First-principles data

NiMo3 (Pm-3n, no. 223)
functional: PET-OMat-S (machine-learned potential)
bulk modulus: 238 GPa

ZrPtZn (P-62m)
functional: PET-OMAD-S (machine-learned potential)
bulk modulus: 152 GPa

BaCoNiP2 (I-4m2)
functional: PBEsol
bulk modulus: 87 GPa

Al4Cr2Zr (I4/mmm, no. 139)
functional: SevenNet-l3i5 (machine-learned potential)
bulk modulus: 130 GPa

Nb3TaS8 (R-3m, no. 166)
functional: rVV10
bulk modulus: 46 GPa

NbTaGe (Pnma, no. 62)
functional: PBEsol
bulk modulus: 201 GPa

Ga2MgTe4 (I-42m, no. 121)
functional: MACE-MPA-0 (machine-learned potential)
bulk modulus: 30 GPa

Co4Ni8Cu (C2/m)
functional: PET-OMat-S (machine-learned potential)
bulk modulus: 188 GPa

Al2Pt3Ca (P6/mmm, no. 191)
functional: PBEsol
bulk modulus: 148 GPa

As5P3 (P1)
functional: r²SCAN+D3(BJ)
bulk modulus: 33 GPa

Cd6S2Se3Te (P31m, no. 157)
functional: Stillinger-Weber (force field)
bulk modulus: 54 GPa

Pd4Ru4Sb3As (P-43m, no. 215)
functional: r²SCAN
bulk modulus: 166 GPa